Calculated properties

LDA gives Ta3Nb3C2N4 (P-3m1, trigonal) a density of states within about 0.4 eV of the Fermi level of 0.410 states/eV per atom. rev-vdW-DF2 predicts that InGaSe2Te (P3m1, trigonal) has a density of states within about 0.4 eV of the Fermi level of 0.351 states/eV per atom. PBEsol gives W2GeSi3 (Pm, monoclinic) a density of states within about 0.4 eV of the Fermi level of 0.159 states/eV per atom. PBEsol predicts that Hf2ZrCN2 (C2, monoclinic) (ordered variant in C2) has a density of states within about 0.4 eV of the Fermi level of 0.268 states/eV per atom.